Calculated properties

Ca-Zn compound Ca2Zn3 [Immm, No. 71] | HSE06 hybrid DFT (remark: doubtful: it includes the strain energy of another functional's geometry) | heat of formation: -0.23 eV atom⁻¹
Ag3Sn [P63/mmc], (0001) surface, 9.5 Å film | rev-vdW-DF2 (remark: doubtful: it includes the strain energy of another functional's geometry) | surface energy per unit area: 0.81 J/m2